Task: estimate the AM05 result for Na3CrSiCO7 in P21/m, No. 11.
Answer: magnetic moment per atom 0.2 μB per atom

Q: What does PBEsol give for the (110) surface of CrIr5 in Amm2 (4.6 Å film) (remark: doubtful)?
A: The magnetic moment per atom is 0.0 μB per atom.

Task: estimate the HISS result for a SrLaCoH6(110) slab in F-43m, No. 216 (5.1 Å slab).
Answer: magnetic moment per atom 0.2 μB per atom

Task: estimate the PBEsol+SOC result for a Co(0001) slab in P6/mmm, No. 191 (4.0 Å slab).
Answer: magnetic moment per atom 1.8 μB per atom

Q: What does AM05 give for the (110) surface of Hf2NiAg3 in P4mm (9.7 Å film)?
A: The magnetic moment per atom is 0.0 μB per atom.

Q: What does HISS give for a FePt3Ga(100) slab in C2/c, No. 15 (4.4 Å slab)?
A: The magnetic moment per atom is 0.8 μB per atom.

Task: estimate the r2SCAN result for zircon-type YbVO4.
Answer: magnetic moment per atom 0.2 μB per atom

Task: estimate the BEEF-vdW result for a LaTa2Fe3(110) slab in P4/mmm, No. 123 (10.7 Å slab).
Answer: magnetic moment per atom 0.4 μB per atom

Q: What does vdW-DF2 give for MnAg2Au6Cu2 in C2/m, No. 12?
A: The magnetic moment per atom is 0.4 μB per atom.

Q: What does r2SCAN give for Cr2As in P4/nmm?
A: The magnetic moment per atom is 1.8 μB per atom.

Task: estimate the PBEsol result for an IrRhCo2(100) slab in I-4m2, No. 119 (5.4 Å slab).
Answer: magnetic moment per atom 0.9 μB per atom

Q: What does r2SCAN give for a (10-10) surface slab of Sc2FeCo3 (thickness ≈ 8 Å, indices referred to the ordered cell, Zr substituted for the outermost Sc)?
A: The magnetic moment per atom is 0.9 μB per atom.

Q: What does r2SCAN give for a Sr2CuGe2O7(100) slab in P-421m, No. 113 (4.1 Å slab)?
A: The magnetic moment per atom is 0.1 μB per atom.

Task: estimate the PBEsol result for the (010) surface of Ga2V2O7 in C2/m (4.3 Å film).
Answer: magnetic moment per atom 0.2 μB per atom

Task: estimate the optB88-vdW result for Sr4RuO6 in R-3c.
Answer: magnetic moment per atom 0.2 μB per atom

Task: estimate the PBEsol result for a Ni4Cu5(110) slab in I4/mmm, No. 139 (10.5 Å slab).
Answer: magnetic moment per atom 0.1 μB per atom

Q: What does LDA+U give for DyCd in Pm-3m, No. 221?
A: The magnetic moment per atom is 2.4 μB per atom.

Task: estimate the optPBE-vdW result for Re6Fe6AlGa3 in Fmm2.
Answer: magnetic moment per atom 0.8 μB per atom

Task: estimate the PBEsol result for a NiPt(001) slab in I41/amd, No. 141 (9.5 Å slab).
Answer: magnetic moment per atom 0.5 μB per atom

Task: estimate the BLYP result for a RuNi2Cu(11-20) slab in R3m, No. 160 (6.4 Å slab) (remark: doubtful).
Answer: magnetic moment per atom 0.3 μB per atom

Task: estimate the PBEsol result for a Hf5Fe4Pd(101) slab in P4/mmm, No. 123 (9.1 Å slab).
Answer: magnetic moment per atom 0.1 μB per atom

Q: What does LDA give for a nanosheet of MnC2O6 in R-3, No. 148 (1-layer)?
A: The magnetic moment per atom is 0.3 μB per atom.

Q: What does HSE12s give for a PbMn2O6(11-20) slab in P-31m, No. 162 (4.9 Å slab) (remark: not the ground state)?
A: The magnetic moment per atom is 0.4 μB per atom.

Task: estimate the BEEF-vdW result for a VPd3(111) slab in Pm-3m, No. 221 (6.6 Å slab).
Answer: magnetic moment per atom 0.4 μB per atom

Task: estimate the rVV10 result for a nanosheet of VPt2SSe5 in Cm, No. 8 (1-layer).
Answer: magnetic moment per atom 0.1 μB per atom

Q: What does AM05 give for CsCl-type NpAs?
A: The magnetic moment per atom is 1.9 μB per atom.

Task: estimate the HSE06 result for a CoCuAl3(11-20) slab in R3m, No. 160 (6.8 Å slab).
Answer: magnetic moment per atom 0.4 μB per atom

Task: estimate the HSE06 result for MnNiSeS3 in Cm, No. 8.
Answer: magnetic moment per atom 0.5 μB per atom

Q: What does HISS give for the (110) surface of Hf2CrRh in P4/mmm (9.0 Å film)?
A: The magnetic moment per atom is 0.7 μB per atom.

Task: estimate the r2SCAN result for CaRhCoP2 in I-4m2, No. 119.
Answer: magnetic moment per atom 0.2 μB per atom

Q: What does r2SCAN+rVV10 give for Fe2Co3Ge in P-3m1, No. 164?
A: The magnetic moment per atom is 1.8 μB per atom.

Task: estimate the HSE12s result for a MnPt3Cu(001) slab in Cmcm, No. 63 (7.7 Å slab) (remark: not the ground state).
Answer: magnetic moment per atom 1.0 μB per atom